formula, system, theory, "ZPE contribution to the surface reaction barrier E_a, referenced to the adsorbed reactant [eV]", ΔE_ZPE of the TS with respect to the separated reactants [eV], zero-point correction to E_ads before reaction [eV], zero-point energy correction to the reaction energy from the separated reactants to the separated products [eV]
H-covered Si(001)-2×1 with unrebonded SB steps, "reaction SiH4(g) + H* → SiH3* + H2(g) (exchange with a surface group; the molecule's Si atom gives one of its own H atoms to the leaving group, and takes the surface's) at a surface Si atom at a step's edge, 4.73 nm² cell", r2SCAN+rVV10, -0.12, -0.09, 0.03, -0.09